Task: estimate the r2SCAN+rVV10 result for the reaction HfCl4 → HfCl3* + Cl* at a full inhibitor layer of aniline (bound by aniline → C6H6N* + H*; 1.4 per nm²), less one molecule per cell, on dried a-SiO2 substrate with strained Si exposed at the surface and free OH at 1.4 groups/nm² (1.45 nm² periodic slab model) (remark: one patch of a glass that a learned potential made; the slab has a lower form).
Answer: Bader charge of the reacting Si atom at the transition state 3.29 e, Bader charge of the reacting O atom at the transition state -1.55 e, Bader charge of the reacting Hf atom at the transition state 2.55 e and Bader charge of the reacting Cl atom at the transition state -0.70 e